Calculated properties

compound & space group & system & theory & remark & result \\
\hline
hexagonal Be & P63/mmc & intrinsic I_1 fault on the (0001) plane & r2SCAN meta-GGA & not checked against measurements & fault energy per unit area 241 mJ/m²; unrelaxed fault energy 247 mJ/m² \\
an isolated pair of neutral Fe and Xe atoms & - & lowest electronic state found, relative to the separate atoms & scalar-relativistic LDA & not checked against measurements & interatomic potential at 0.3 Å 8657.0 eV; interatomic potential at 0.35 Å 5843.6 eV; interatomic potential at 0.4 Å 4095.0 eV; interatomic potential at 0.45 Å 2933.9 eV; interatomic potential at 0.5 Å 2098.1 eV; interatomic potential at 0.6 Å 1126.9 eV \\
MgO & Fm-3m & B on Mg's site next to Na on Mg's site, charge 0, Cs symmetry, local vibrational mode: the highest of 4 & PBEsol at r2SCAN's lattice & its lab check passed, but had no case like this & harmonic vibrational frequency 1175 cm⁻¹ \\
Ba-substituted polar orthorhombic HfO2 with Ba on 3.12% of cation sites and 1.56% of the O sites vacant to compensate it & - & polar-phase (001) in-plane lattice, ε_∥ = 0%, this phase in its lowest-energy epitaxial orientation, single quasirandom Hf31BaO63 supercell & DFT (PBEsol) & not checked against measurements & pseudocubic short-axis length 5.020 Å; intermediate pseudocubic lattice constant 5.069 Å; longest pseudocubic axis 5.249 Å \\
one Na atom on a free-standing octahedral (1T) ZrS2 monolayer missing one S atom from its upper face & - & - & rev-vdW-DF2 on r2SCAN+rVV10 geometries & the same calculation in r2SCAN+rVV10 missed its lab check; a site away from the opening is lower & depth of the deepest binding site below the free-atom energy (positive if bound) 2.26 eV; most favorable site energy, adatom on the perfect sheet as reference 0.18 eV \\
(N2)_i in a-Ga2O3 & - & cavity-adjacent position occupied in the 0 charge state by molecular N2, both N atoms uncoordinated by metal, ε_F at the CBM, chemical potential taken from N2 gas & HSE06 (relaxed in HSE06) & a learned potential made the glass; not checked against measurements; without dispersion; one site in one model & formation energy of the defect in the 0 charge state 1.69 eV \\
amorphous SiO2 with 2.1 OSiMe3 and 2.1 OH per nm² & - & surface Si atom (bonded to O and 2 C, and to O of the adsorbate; 1.6 Å below the adsorbate-free surface's top heavy atom) beside reacted RuO4 (turned into CH3O4Ru (with CH3 from the slab, on Si)), adsorbed at a surface density of 0.69 × 10¹⁴ per cm² & PBEsol ΔSCF on r2SCAN+rVV10 geometries & its lab check passed, but had no case like this; one small patch, and a learned potential made the glass; the surface is metastable, as it has a lower form; other products may be lower & E_B(Si 2p3/2) (adsorbate-free surface E_vac = 0, calibrated to one experimental line) 106.22 eV; Si 2p3/2 CLS relative to the substrate component -1.91 eV \\
the reaction CH2* → CH* + H* on Ni(111) & - & - & r2SCAN+rVV10//rev-vdW-DF2 & the same calculation in rev-vdW-DF2 missed its lab check & activation energy from the adsorbed reactant 0.35 eV \\
hafnon (HfO4Si) & - & missing Hf atom, charge -1, spin 1/2, about C1 symmetry, nucleus: Si with 4 O at 1.58 to 1.66 Å, 3.24 Å from the atom with the most spin & DD-PBE0 on HSE06 geometries & this charge is never the stable one; the isotropic part lacks core polarization & ²⁹Si a_iso 0.71 MHz; b(²⁹Si) (A∥ = a + 2b) -0.36 MHz \\
intermediate in the aqueous cleavage of the Si-N bond of Si(NHSiH3)2F-NHSiH3 (a cluster model of silicon nitride) by H3PO4 with H3O⁺ & - & 3 further explicit waters, etchant at 1 mol/L, its parts already together, associative path; at this point: adduct & ωB97M-V/SMD//B3LYP-D4 & - & Wiberg bond order (WBO) of the silicon–nitrogen bond to the leaving group 0.52; IAO charge on the central Si atom 1.79 e; IAO charge q(N) of the leaving atom -0.94 e; WBI of the newly formed Si–O bond 0.44 \\
F-substituted GaN(0001) (8.6 OH replaced per nm², top Ga initially 75% OH-capped and 25% H2O-capped) & - & reaction OH(surface) + 1/2 F2(g) → F(surface) + 1/2 O2(g) + 1/2 H2(g), A = 1.05 nm² per surface cell & RPBE//r2SCAN+rVV10 & not checked against measurements; the polar slab has an unscreened field; the starting surface has a lower form & coverage-averaged reaction energy, 0 → this coverage -0.64 eV \\
the reaction RhF6* + AlI3* → RhF5* + AlFI3* on Al/Rh-terminated RhAl(110) & - & - & r2SCAN+rVV10//rev-vdW-DF2 & the same calculation in rev-vdW-DF2 missed its lab check; no saddle, as the path falls straight to the products; further bonds break past the saddle; the top lies below the separated reactants or products & energy barrier of the proposed pathway from the isolated adsorbed reactants -1.75 eV \\